Computed values

* molybdenum (Im-3m, no. 229), Bi_Mo: LAK + defect scattering theory residual resistivity in the dilute limit 8.50 μΩ cm per at.%
* Mo substituting for Ni at the Σ3 (111)[1-10] symmetric tilt grain boundary in NiAl with the CsCl structure, most stable site, one solute atom per 0.57 nm²: r2SCAN meta-GGA shortest Mo-Al distance from the solute 2.55 Å, shortest Mo-Ni distance from the solute 2.76 Å, Bader charge of the Mo solute -2.24 e, Hirshfeld magnetic moment of the Mo solute 0.00 μB, Voronoi volume of the Mo solute 12.7 Å³
* amorphous Al2O3 surface with an OH density of 7.2 nm⁻², MoCl5 adsorbed on a full inhibitor layer of aniline (bound by aniline + OH* → C6H6N* + H2O; 4.5 per nm²), 1.11 nm² cell, gas at 10 Pa: transition-state theory on rev-vdW-DF2//r2SCAN+rVV10 (remark: not checked against measurements; one patch of a glass that a learned potential made; the slab has a lower form; with estimated vibrations) log10 of the equilibrium fractional coverage by the intact molecule, ignoring reactions (400 °C) -9.3
* amorphous In3GaZn2O8 capped with amorphous Al2O3, O atom (bonded to 1 H at 1.01 Å, 1 Zn at 2.05 Å and 2 In at 2.19 to 2.34 Å; bonded to the added H; 4.0 Å into the amorphous In3GaZn2O8 from the interface) at an O vacancy with added 2 H (charge +4; 5.7 Å into the amorphous In3GaZn2O8 from the interface) in a stack: PBEsol ΔSCF on HSE06 geometries (remark: atoms' shifts narrowly missed their lab check; one small model of the interface; includes a wider rearrangement of the stack; the passivant doesn't stay bonded at the defect; the defect has rebonded away from its first site) core-level O 1s binding-energy shift (relative to the mean line inside the amorphous In3GaZn2O8 without the defect) 2.00 eV, initial-state part of the O 1s shift (relative to the mean line inside the amorphous In3GaZn2O8 without the defect) 1.54 eV, final-state (screening) part of the O 1s shift (relative to the mean line inside the amorphous In3GaZn2O8 without the defect) 0.46 eV
* Zr-N scission by HF2⁻ at an oxidized Zr nitride surface (aqueous, cluster model Zr(OH)3-NHZr(OH)3), 3 further explicit waters, etchant at 1 mol/L, a path on which the metal first binds the new group: ωB97M-V/C-PCM//B3LYP-D4 (remark: this method missed its lab check; no saddle was found, so a constrained structure stands in for it; includes the metal's uptake of water; the metal may hold too few waters; forms with a further bridge, which can be much lower, were left out) Gibbs energy of the third transition state relative to the separated reactants (Zr-N breaks, 25 °C) -194.0 kJ/mol
* AlN(0001) with 0.75 ML NH2 + 0.25 ML NH3 on the surface Al atoms, butanal adsorbed, 1.00 nm² cell: r2SCAN+rVV10 (remark: a lower, reacted state exists; the polar slab has an unscreened field) change in the cell's dipole moment on adsorption (positive if its positive end points outward) -0.03 e Å, zero-point correction to the adsorption energy 0.02 eV, harmonic entropy of adsorption (250 °C, 1 bar) -158 J/(mol K)
* a-InGaZnO (In:Ga:Zn = 2:1:1), Zn atom (bonded to 4 O at 1.91 to 2.01 Å), defect-free, quenched sample 3: r2SCAN meta-GGA (remark: such values missed their lab check; a learned potential made the glass) quadrupole coupling C_Q of ⁶⁷Zn -17.2 MHz, field-gradient asymmetry η 0.70
* XeF2 adsorbed on bare Ru(0001), coverage 0.99 per nm², reacted: split into Xe (on Ru) and 2 × F (on Ru), 2 Xe-F bonds opened: r2SCAN+rVV10 nonlocal dispersion term of the adsorption energy -0.39 eV